Computed values

monoclinic Cs2RbI3Br6 (space group C2/m, no. 12) by HSE06 -> energy of mixing from CsIBr2 and RbIBr2 in the R-3m structure 0.337 meV/atom